First-principles data

formula; space group; system; method; remark; result
Mo6Al7; R-3m; +2% uniaxial strain along [0001], other dimensions held; PET-OMAD-S (machine-learned potential); -; "energy difference ΔE with respect to the unstrained lattice 6.021 meV/atom; uniaxial stress σ (positive in tension) 6.471 GPa"
In3Ga4AlAs8; Pm, No. 6; biaxial ε_∥ = +1%, (010) plane; OFR2; -; "energy difference ΔE with respect to the unstrained lattice 1.641 meV/atom; average in-plane stress (σ_xx + σ_yy)/2 (tensile > 0) 1.282 GPa"
Ba2TiSnO6; P4/mmm, No. 123; +3.6% shear deformation between [001] and [110]; r2SCAN; -; "energy difference ΔE with respect to the unstrained lattice 6.306 meV/atom; τ_shear 4.167 GPa"
ZrCoSi; Pnma; +1.2% biaxial strain in the (010) plane; SevenNet-0 (machine-learned potential); -; "energy difference ΔE with respect to the unstrained lattice 2.279 meV/atom; average in-plane stress (σ_xx + σ_yy)/2 (tensile > 0) 2.006 GPa"
Pb3MoO6; C2/m, No. 12; biaxial ε_∥ = -3%, (001) plane; PET-MAD-S 1.6 (machine-learned potential); -; "energy difference ΔE with respect to the unstrained lattice 11.97 meV/atom; average in-plane stress (σ_xx + σ_yy)/2 (tensile > 0) -4.317 GPa"
MnFe8Pt2Pd; Amm2; +6.75% shear strain between [001] and [010]; MACE-MPA-0 (machine-learned potential); not the ground state; "energy difference ΔE with respect to the unstrained lattice 3.434 meV/atom; τ_shear 1.383 GPa"
AuIn2SnBi; P3m1; +3% biaxial strain in the (0001) plane; r2SCAN; doubtful; energy difference ΔE with respect to the unstrained lattice 7.866 meV/atom
PdAu2; C2/m; -3.6% uniaxial strain along [010]; r2SCAN; doubtful; energy difference ΔE with respect to the unstrained lattice 3.766 meV/atom
MAX-phase Ta2GaC; -; (0001) in-plane biaxial strain of +2%, no out-of-plane cell relaxation; PET-MAD-S 1.6 (machine-learned potential); -; "energy difference ΔE with respect to the unstrained lattice 12.24 meV/atom; average in-plane stress (σ_xx + σ_yy)/2 (tensile > 0) 6.626 GPa"
Si; Ia-3, No. 206; uniaxial [110] strain of -1.5%; TM; -; "energy difference ΔE with respect to the unstrained lattice 2.103 meV/atom; uniaxial stress σ (positive in tension) -2.535 GPa"
CsVCl3; P63/mmc; +1.5% biaxial strain in the (0001) plane; PET-OMat-S (machine-learned potential); -; "energy difference ΔE with respect to the unstrained lattice 1.115 meV/atom; average in-plane stress (σ_xx + σ_yy)/2 (tensile > 0) 0.388 GPa"
VReFe4; F-43m, No. 216; biaxial ε_∥ = +2%, (001) plane; PBEsol; -; "energy difference ΔE with respect to the unstrained lattice 12.58 meV/atom; average in-plane stress (σ_xx + σ_yy)/2 (tensile > 0) 8.101 GPa"
MnFe3; R-3m, No. 166; uniaxial [0001] strain of +2.4%; MEAM (force field); -; "energy difference ΔE with respect to the unstrained lattice 5.611 meV/atom; uniaxial stress σ (positive in tension) 6.154 GPa"
TiMo3; Fm-3m; +2% biaxial strain in the (111) plane; EAM (force field); -; "energy difference ΔE with respect to the unstrained lattice 14.74 meV/atom; average in-plane stress (σ_xx + σ_yy)/2 (tensile > 0) 7.211 GPa"
MnFe3PtNi3; Cm, No. 8; +1.2% shear deformation between [010] and [001]; r2SCAN; "not the ground state; doubtful"; "energy difference ΔE with respect to the unstrained lattice 0.420 meV/atom; τ_shear 0.900 GPa"
GdMnRuGe2; I-4m2, No. 119; (001) in-plane biaxial strain of +3%, no out-of-plane cell relaxation; PET-OMat-S (machine-learned potential); -; "energy difference ΔE with respect to the unstrained lattice 21.89 meV/atom; average in-plane stress (σ_xx + σ_yy)/2 (tensile > 0) 6.066 GPa"